Simulation summary

Calculations on MgScAl$_6$ (space group P4/mmm, tetragonal) ((001) biaxial strain, ε = -0.5%) with DFT (r2SCAN) yield a mean density of states in a window of roughly ±0.2 eV centred on E$_F$ of 0.349 states/eV per atom, a strain-induced change in total energy of 0.492 meV atom⁻¹ and a mean in-plane stress σ$_∥$ (positive = tensile) of -0.969 GPa.
Calculations on NdAuIn$_3$ (space group I4mm, tetragonal) with PBEsol+U yield a mean density of states in a window of roughly ±0.2 eV centred on E$_F$ of 0.476 states/eV per atom, a spin polarization P close to the Fermi level of 49.64 % and a largest local magnetic moment (spin contribution) of 1.041 μ_B.